Simulation summary

We ran r2SCAN meta-GGA on monoclinic GaBAsSb (#9) and found that its calculated minimum vertical band gap is 0.595 eV.
We ran r2SCAN meta-GGA on monoclinic In3AlP4 (#6) and found that its cell volume per atom is 24.3 Å³/atom.
When tetragonal YNbSe4 (#88) is calculated with DFT (PBEsol), the calculated bandgap is 0.35 eV.
When monoclinic K2CaZn2Te4 (#12) (on the lattice of K2CaCd2Te4) is calculated with DFT (PBEsol) (remark: doubtful), the static k value is 13.7.
We ran PET-MAD-S 1.6 (machine-learned potential) on rhombohedral KRb2Cu3As2 (#166) and found that its C44 is 8.30 GPa, its highest phonon frequency at q = 0 for the cell used in the calculation is 279.7 cm-1, its Poisson's ratio νH in the Hill approximation is 0.377, its longitudinal acoustic velocity (polycrystalline average) is 2.672 km s⁻¹, its S-wave velocity of the polycrystalline material is 1.188 km s⁻¹ and its θD from the mean sound velocity is 133.3 K.
When rhombohedral RuAuF6 (#148) is calculated with r2SCAN+rVV10 (remark: not the ground state), the cell volume per atom is 13.8 Å³/atom.
When orthorhombic TiAuAl (#71) is calculated with DFT (PBEsol), the N(E) within ~0.2 eV of EF is 0.854 states/eV per atom, the Voigt–Reuss–Hill shear modulus is 60.37 GPa, the E_Hill is 158.9 GPa, the direction-averaged ωp is 3.917 eV, the direction-averaged ρλ is 11.62 10⁻¹⁶ Ω m² and the Poisson's ratio νH in the Hill approximation is 0.316.
We ran DFT (PBEsol) on tetragonal Ga2AlPBi2 (#119) and found that its formation enthalpy is 0.01 eV atom⁻¹.
When tetragonal Ti2VAu (#131) is calculated with HSE06 hybrid DFT, the N(E) within ~0.2 eV of EF is 0.555 states/eV per atom.
We ran HSE06 hybrid DFT on Cs2Na3LiAsP (Pm) and found that its formation enthalpy is -0.41 eV atom⁻¹.
When MoMnFeAl (P4mm) (+1.2% biaxial strain in the (100) plane) is calculated with r2SCAN meta-GGA, the lowest optical phonon frequency at Γ (imaginary shown as negative) is 143.1 cm-1.
When InGa5BSb7 (R3m) is calculated with DFT (PBEsol), the incompressibility is 53 GPa.